Computed values

RPBE ΔSCF on r2SCAN+rVV10 geometries predicts that a surface Cu atom (bonded to 8 Cu, and to O of the adsorbate; level with the adsorbate-free surface's top heavy atom; one of 6 alike) beside reacted H2O2 (split into 2 × OH (on Cu)) on adsorbate-free Cu(100) (adsorbate coverage of 0.99 per nm²) (remark: other products may be lower) has a Cu 2p3/2 binding energy (referenced to the Fermi level, calibrated to one measured line) of 932.37 eV and a ΔEB(Cu 2p3/2) relative to the substrate line of -0.44 eV.